Simulation summary

Formula; System; Theory; Remark; Energy of the initial state relative to the neutral dangling bond alone, H2 in the gas and an electron at the conduction edge of Si [eV]; Energy of the final state relative to the neutral dangling bond alone, H2 in the gas and an electron at the conduction edge of Si [eV]
Si dangling bond back-bonded to two Si and one O near the interface of the HfO2/SiO2/Si(001) stack; 0.6 Å into the Si from interface 1, the upper (001) face of Si against SiO2, total charge -1, reaction: Si-H + H in a bond of the channel → bare Si + H2; HSE06; "one path at one site in one model; the bonds that change differ from those named; an end point may not be fully relaxed; this method missed its lab check"; 1.05; -0.01